Calculated properties

Crystal	Space group	Theory	Remark	E$_{form}$ [eV per atom]
Ga$_4$Ni$_3$	C2/m, monoclinic	PET-OMat-S (machine-learned potential)	-	-0.3
GaAl$_2$InO$_6$	R3, rhombohedral	PBE+D3(BJ)	-	-2.3
MnCo$_2$Fe$_3$	P4/mmm, tetragonal	optB88-vdW	doubtful: it includes the strain energy of another functional's geometry	0.0
HfRhSn	P-62m	r²SCAN	-	-0.6